At the r2SCAN+rVV10 level, tetragonal Ag2ReI6 [I4/mmm, No. 139] shows a magnetic moment of 0.00 μB/atom.

At the r2SCANh level, monoclinic Ba2N2(CN2) [P2/c, No. 13] shows a magnetic moment of 0.00 μB/atom.

At the HSEsol level, KZnAs [P-6m2] shows a magnetic moment of 0.00 μB/atom.

According to r2SCAN, monoclinic ordered K0.5Na0.5GeH3 [Cm, No. 8] has a magnetic moment of 0.00 μB/atom.

According to r2SCAN+rVV10, K2Ag2HfTe4 [C222] has a magnetic moment of 0.00 μB/atom.

According to r2SCAN, tetragonal KCaF3 [P4/mmm, No. 123] has a magnetic moment of 0.00 μB/atom.

According to r2SCAN+rVV10, Na7Sb6S13 [R-3] has a magnetic moment of 0.00 μB/atom.

According to r2SCAN+U, triclinic LiGe2VO6 [P-1, No. 2] has a magnetic moment of 0.00 μB/atom.

At the r2SCAN+rVV10 level, monoclinic LuYCu2Te4 [P2/m, No. 10] shows a magnetic moment of 0.00 μB/atom.

At the r2SCAN+U level, triclinic CaCrF4 [P-1, No. 2] shows a magnetic moment of 0.00 μB/atom.

According to r2SCAN, rhombohedral FeRuF6 [R-3, No. 148] has a magnetic moment of 0.00 μB/atom.

According to PBE, KBeAlF6 [F-43m] has a magnetic moment of 0.00 μB/atom.

At the r2SCAN+rVV10 level, orthorhombic Hf2ZrN4 [Cmcm, No. 63] shows a magnetic moment of 0.00 μB/atom.

At the r2SCAN level, NiAs-type PtSn [P6_3/mmc, No. 194] shows a magnetic moment of 0.00 μB/atom.

According to r2SCAN+rVV10, orthorhombic Li2BiO2I [Pmm2, No. 25] has a magnetic moment of 0.00 μB/atom.

At the r2SCAN+D4 level, orthorhombic Al2O3 [Fdd2, No. 43] shows a magnetic moment of 0.00 μB/atom.

At the r2SCAN+U+rVV10 level, monoclinic CsCrWCl6 [Cm, No. 8] shows a magnetic moment of 0.00 μB/atom.

At the r2SCAN level, rhombohedral Li2Nb3S6 [R3m, No. 160] shows a magnetic moment of 0.00 μB/atom.

According to PBE+U, monoclinic Rb2MnO3 [C2/c, No. 15] has a magnetic moment of 0.00 μB/atom.

According to r2SCAN, MgCu2-type YbPt2 has a magnetic moment of 0.00 μB/atom.

According to r2SCAN+U+rVV10, Fe2(OH)2F4·3H2O [C2] has a magnetic moment of 0.00 μB/atom.

At the r2SCAN+rVV10 level, RaAl2Te4 [I422] shows a magnetic moment of 0.00 μB/atom.

At the r2SCAN+rVV10 level, CsKPa2Se6 [P-6m2] shows a magnetic moment of 0.00 μB/atom.

According to r2SCAN, cubic Fe7Co7Si2 [P-43m, No. 215] has a magnetic moment of 1.87 μB/atom.

At the r2SCAN level, tetragonal CaAu6Si2 [I4/mmm, No. 139] shows a magnetic moment of 0.00 μB/atom.

At the PBE level, hexagonal ErRuSn [P-62m, No. 189] (remark: 4f moments left out) shows a magnetic moment of 0.00 μB/atom.

According to PBE, monoclinic Li2Pb2O5 [P2_1/m, No. 11] has a magnetic moment of 0.00 μB/atom.

At the r2SCAN+rVV10 level, zircon-type ScAsO4 [I4_1/amd, No. 141] shows a magnetic moment of 0.00 μB/atom.

At the r2SCAN level, trigonal Rb2ScReO6 [P-31c, No. 163] shows a magnetic moment of 0.00 μB/atom.

At the HSEsol level, monoclinic La2SnTe3 [P2_1/m, No. 11] shows a magnetic moment of 0.00 μB/atom.

According to r2SCAN, monoclinic Mg2ScO2(BO3) [P2/m, No. 10] has a magnetic moment of 0.00 μB/atom.

According to PBE, monoclinic Li3Zn2H5(BH4)2 [C2, No. 5] has a magnetic moment of 0.00 μB/atom.